r2SCAN with HSE06 band edges predicts that Al_Ti in TiCu2Rb2S4 (space group P42/mcm) (under the most favorable growth conditions for the defect) (remark: further charges may be stable) has an energy of defect formation with the Fermi level at the gap centre of 0.34 eV.
r2SCAN+rVV10 with HSE06 band edges gives H_i in Tl2Rb3I5 (space group C2/m) (under the most favorable growth conditions for the defect) an energy of defect formation with the Fermi level at the gap centre of 2.21 eV.
r2SCAN with HSE06 band edges gives Y on Cu's site in YCuSe2 (space group C2/m) (in the growth that favours it most) (remark: further charges may be stable) an energy of defect formation with the Fermi level at the gap centre of 3.31 eV.
r2SCAN with HSE06 band edges predicts that Mg_Al in ordered CuAlSe1.5S0.5 (space group C2) (under the most favorable growth conditions for the defect) has an energy of defect formation with the Fermi level at the gap centre of -0.07 eV.
r2SCAN with HSE06 band edges predicts that H_i in MgGeO3 ilmenite (under the most favorable growth conditions for the defect) has an energy of defect formation with the Fermi level at the gap centre of 0.93 eV.
r2SCAN with HSE06 band edges gives As_Si in diamond cubic Si (under the most favorable growth conditions for the defect) (remark: further charges may be stable) an energy of defect formation with the Fermi level at the gap centre of 0.33 eV.
r2SCAN with HSE06 band edges gives H_i in cubic perovskite SrSiO3 (under the most favorable growth conditions for the defect) (remark: further charges may be stable) an energy of defect formation with the Fermi level at the gap centre of 1.90 eV.
r2SCAN with HSE06 band edges predicts that H_i in B-type Sc2O3 (under the most favorable growth conditions for the defect) has an energy of defect formation with the Fermi level at the gap centre of 1.01 eV.
r2SCAN+rVV10 with HSE06 band edges predicts that Mg_Ba in MgBa2As2 (space group Cmc21) (4a site at x = 0, y = 0.04, z = 0, growth conditions giving the lowest defect formation energy) has an energy of defect formation with the Fermi level at the gap centre of 0.93 eV.
r2SCAN with HSE06 band edges predicts that Cl_O in PbUO8Se2 (space group Pmc21) (Wyckoff 4c, x = 0.35, y = 0.35, z = 0.61, in the chemical potential limit that most favors the defect) has an energy of defect formation with the Fermi level at the gap centre of 0.81 eV.
r2SCAN+rVV10 with HSE06 band edges predicts that O_P in ordered InAs0.5P0.5 (space group I-42d) (under the most favorable growth conditions for the defect) has an energy of defect formation with the Fermi level at the gap centre of 1.37 eV.
r2SCAN with HSE06 band edges predicts that F_O in Na2Ca3B5O18S2H2Cl (space group C2/c) (Wyckoff position 8f (0.15, 0.14, 0.27), at the chemical potential limit most favorable to the defect) has an energy of defect formation with the Fermi level at the gap centre of 2.13 eV.
r2SCAN with HSE06 band edges predicts that Be_B in ordered AgBSe0.5S1.5 (space group C2) (under the most favorable growth conditions for the defect) has an energy of defect formation with the Fermi level at the gap centre of -0.50 eV.
r2SCAN with HSE06 band edges gives Fe_Zn in AlZnPSe (space group R3m) (under the most favorable growth conditions for the defect) (remark: further charges may be stable) an energy of defect formation with the Fermi level at the gap centre of 0.95 eV.
r2SCAN with HSE06 band edges gives N_O in Sr2Sc2B4O11 (space group P-1) (1a site at x = 0, y = 0, z = 0, growth conditions giving the lowest defect formation energy) (remark: further charges may be stable) an energy of defect formation with the Fermi level at the gap centre of 1.37 eV.
r2SCAN with HSE06 band edges gives Ba vacancy in Ba3MgNb2O9 (space group P-3m1) (site 2d at 1/3 2/3 0.33, in the growth that favours it most) an energy of defect formation with the Fermi level at the gap centre of 0.79 eV.